First-principles data

Within r2SCAN+U+rVV10 and HSE06, K₃NaFeCl₆ (#15) is found to have a frequency of the strongest IR mode of 191 cm⁻¹, an absolute infrared intensity of the most intense band of 288 km/mol, a total integrated IR intensity of 1337 km/mol and a maximum polar LO phonon wavenumber of 266 cm⁻¹.

Within r2SCAN, BaC4O4 (I4/mcm) (at 300 K) is found to have a lattice thermal conductivity along the a axis of 3.0 W/m·K, a κL,b of 3.0 W/m·K and a LTC along the c-axis of 4.5 W/m·K.

Within r2SCAN+U, CrSnSbO₆ (#102) (at T = 300 K) is found to have a lattice thermal conductivity along the a axis of 32 W/m·K, a κL,b of 32 W/m·K and a LTC along the c-axis of 39 W/m·K.

SrSnSe₂ (#8) was studied in r2SCAN+rVV10 (remark: has imaginary modes), where its minimum phonon frequency (negative if imaginary) equals -65 cm⁻¹, its max. phonon frequency equals 188 cm⁻¹ and its zone-center wavenumber νLO of the highest longitudinal mode equals 188 cm⁻¹.

Sr3P2S8 (R-3c) was studied in r2SCAN+rVV10, where its single-axis rms displacement u_rms (Sr, 0 K) equals 0.048 Å, its single-axis rms displacement u_rms (P, 0 K) equals 0.050 Å and its single-axis rms displacement u_rms (S, 0 K) equals 0.058 Å.

Within r2SCAN with spin–orbit coupling, Si (Ia-3) (remark: The undoped crystal's own electrons and holes change the coefficient by 10 μV/K or more up to 10²⁰ per cm³ at 300 K, up to 10²⁰ at 600 K and up to 10²⁰ at 900 K, and the second set's often at heavier doping and lower temperature too. Those values, of which some even have their sign reversed, hang on the overlap, and on giving electrons and holes the same relaxation time. r2SCAN can close a real gap. HSE06 gives these bands no gap) is found to have a Seebeck coefficient S (undoped, DOS scattering, 300 K) of -52 μV K⁻¹, a Seebeck coefficient S (undoped, DOS scattering, 600 K) of -21 μV K⁻¹ and a Seebeck coefficient S (undoped, DOS scattering, 900 K) of 8 μV K⁻¹.

Within HSE06 with spin–orbit coupling, HfGeTe₄ (#36) is found to have an intrinsic σ/τ along c at room temperature of 7.2e-06 ×10¹⁸ per Ω m s, an intrinsic σ/τ along c at 600 K of 0.0094 ×10¹⁸ per Ω m s and an intrinsic σ/τ along c at 900 K of 0.13 ×10¹⁸ per Ω m s.

Within r2SCAN, Li₂In₂SiS₆ (#9) (at T = 600 K) is found to have a phonon frequency below which 50% of the heat is carried of 31 cm⁻¹ and a phonon frequency below which 90% of the heat is carried of 67 cm⁻¹.